Computed values

## MgNbF6 [C2/m]
HSE06 results
electronic permittivity: 2.05
refractive index: 1.43
birefringence: 0.010
reflectance below the gap: 0.032
electronic polarisability: 7.18 Å³ per formula unit